{"formula": "one Mn atom on free-standing monolayer h-BN with a single B vacancy, at 2% biaxial tension", "xc": "r2SCAN+rVV10", "remark": "not checked against measurements", "ΔE‡ for passage through the sheet, relative to the landing site [eV]": 0.47}
{"formula": "one Ti atom on substrate-free monolayer 1H-WSe2 with a W-centred vacancy complex that includes all six Se neighbours, three from each face", "xc": "r2SCAN+rVV10", "remark": "not checked against measurements; may not be converged; the empty opening is metastable; leaving the opening costs more", "ΔE‡ for passage through the sheet, relative to the landing site [eV]": 0.11}
{"formula": "one tantalum atom on an unsupported, defect-free monolayer of 1H-TaS2", "xc": "RPBE on rev-vdW-DF2 geometries", "remark": "not checked against measurements", "ΔE‡ for passage through the sheet, relative to the landing site [eV]": 2.70}
{"formula": "one Na atom on a freestanding ML h-BN membrane with a double-vacancy (DV) defect", "xc": "r2SCAN+rVV10", "remark": "not checked against measurements; leaving the opening costs more", "ΔE‡ for passage through the sheet, relative to the landing site [eV]": 2.11}
{"formula": "one Zn atom on suspended graphene with a V2 defect whose 4 dangling-bond atoms are exchanged alternately for N and O", "xc": "rev-vdW-DF2 on r2SCAN+rVV10 geometries", "remark": "not checked against measurements; a trap on the path costs more to leave; leaving the opening costs more; this method shows no barrier at that structure", "ΔE‡ for passage through the sheet, relative to the landing site [eV]": -0.03}
{"formula": "one Au atom on free-standing monolayer 1H-MoS2 with a vacancy of one Mo and all its six S neighbours", "xc": "r2SCAN+rVV10", "remark": "not checked against measurements; the empty opening is metastable; the atom falls into the opening, which then holds it; leaving the opening costs more", "ΔE‡ for passage through the sheet, relative to the landing site [eV]": 0.00}
{"formula": "single Sn atom on defective monolayer h-BN (free-standing, single B vacancy)", "xc": "r2SCAN+rVV10", "remark": "not checked against measurements; the path didn't fully converge; leaving the opening costs more", "ΔE‡ for passage through the sheet, relative to the landing site [eV]": 3.82}
{"formula": "Rh adatom on free-standing single-layer 1H-MoS2 with a 21.8° tilt boundary of 5- and 7-fold rings containing S-S bonds", "xc": "RPBE on r2SCAN+rVV10 geometries", "remark": "not checked against measurements; a trap on the path costs more to leave; assumes that the spin changes freely; leaving the opening costs more", "ΔE‡ for passage through the sheet, relative to the landing site [eV]": 0.78}
{"formula": "isolated Pt atom on unsupported graphene with a tetravacancy centred on one C site, its three neighbours also missing", "xc": "r2SCAN+rVV10", "remark": "not checked against measurements; the atom falls into the opening, which then holds it; leaving the opening costs more", "ΔE‡ for passage through the sheet, relative to the landing site [eV]": 0.00}
{"formula": "lone Ir atom on a one-layer-thick, defect-free h-BN membrane without a substrate", "xc": "r2SCAN+rVV10", "remark": "not checked against measurements; assumes that the spin changes freely", "ΔE‡ for passage through the sheet, relative to the landing site [eV]": 5.90}
{"formula": "one rhodium atom on an unsupported, defect-free monolayer of 1H-WS2", "xc": "r2SCAN+rVV10", "remark": "not checked against measurements", "ΔE‡ for passage through the sheet, relative to the landing site [eV]": 4.67}
{"formula": "one Y atom on a freestanding ML h-BN membrane with a double-vacancy (DV) defect", "xc": "RPBE on r2SCAN+rVV10 geometries", "remark": "not checked against measurements; leaving the opening costs more", "ΔE‡ for passage through the sheet, relative to the landing site [eV]": 2.19}
{"formula": "single Sn atom on freestanding pristine monolayer GaSe", "xc": "RPBE on r2SCAN+rVV10 geometries", "remark": "not checked against measurements; may not be converged; assumes that the spin changes freely", "ΔE‡ for passage through the sheet, relative to the landing site [eV]": 1.82}
{"formula": "one gold atom on an unsupported, defect-free monolayer of 1T-SnS2", "xc": "HSE06+rVV10 on r2SCAN+rVV10 geometries", "remark": "not checked against measurements", "ΔE‡ for passage through the sheet, relative to the landing site [eV]": 2.36}
{"formula": "isolated Ta atom on substrate-free 1T-HfSe2 single layer with a cross-layer Se vacancy pair on nearest-neighbour top and bottom sites", "xc": "HSE06+rVV10 on r2SCAN+rVV10 geometries", "remark": "not checked against measurements; the empty opening is metastable", "ΔE‡ for passage through the sheet, relative to the landing site [eV]": 1.46}
{"formula": "one Sb atom on a free-standing 1H-WSe2 monolayer with an Se tetravacancy, two adjacent sites vacant in both the top and bottom faces", "xc": "r2SCAN+rVV10", "remark": "not checked against measurements; leaving the opening costs more", "ΔE‡ for passage through the sheet, relative to the landing site [eV]": 1.61}
{"formula": "one Ag atom on suspended graphene with a tetravacancy of one C and its three nearest neighbours, mono-H-terminated at all 6 rim atoms", "xc": "r2SCAN+rVV10", "remark": "not checked against measurements", "ΔE‡ for passage through the sheet, relative to the landing site [eV]": 0.94}
{"formula": "one V atom on free-standing monolayer 1T-ZrS2 with one S vacancy in the upper face", "xc": "RPBE on r2SCAN+rVV10 geometries", "remark": "not checked against measurements; assumes that the spin changes freely", "penetration barrier from above, relative to the landing site [eV]": 1.53, "crossing barrier from the lower face to the upper face, with the landed adatom as initial state [eV]": 2.34}
{"formula": "Rh adatom on free-standing h-BN monolayer containing a four-atom nanopore (one N and its three nearest neighbours) with one H attached to each of its 6 rim atoms", "xc": "rev-vdW-DF2 on r2SCAN+rVV10 geometries", "remark": "not checked against measurements", "ΔE‡ for passage through the sheet, relative to the landing site [eV]": 0.44, "penetration barrier through the sheet from the most stable site [eV]": 0.45}
{"formula": "one Mo atom on free-standing monolayer 1T-ZrS2 with one S vacancy in the upper face", "xc": "r2SCAN+rVV10", "remark": "not checked against measurements; the top is a crossing of two electronic states; assumes that the spin changes freely", "penetration barrier from above, relative to the landing site [eV]": 1.88, "crossing barrier from the lower face to the upper face, with the landed adatom as initial state [eV]": 2.67}
{"formula": "one Ag atom on a free-standing 1H-WSe2 monolayer with an Se tetravacancy, two adjacent sites vacant in both the top and bottom faces", "xc": "r2SCAN+rVV10", "remark": "not checked against measurements", "ΔE‡ for passage through the sheet, relative to the landing site [eV]": 2.00}
{"formula": "one Zr atom on free-standing pristine monolayer 1T-PtSe2", "xc": "RPBE on r2SCAN+rVV10 geometries", "remark": "not checked against measurements; a trap on the path costs more to leave; this method shows no barrier at that structure", "ΔE‡ for passage through the sheet, relative to the landing site [eV]": -0.01}
{"formula": "free-standing monolayer h-BN with a four-atom hole (one N and its three neighbours) whose 6 rim atoms are O-substituted, plus one adsorbed Cs atom", "xc": "HSE06+rVV10 on r2SCAN+rVV10 geometries", "remark": "not checked against measurements", "ΔE‡ for passage through the sheet, relative to the landing site [eV]": 1.61}
{"formula": "single Ta atom on freestanding monolayer 1H-MoTe2 with a V_Mo defect", "xc": "HSE06+rVV10 on r2SCAN+rVV10 geometries", "remark": "not checked against measurements; a trap on the path costs more to leave; leaving the opening costs more", "ΔE‡ for passage through the sheet, relative to the landing site [eV]": 0.01}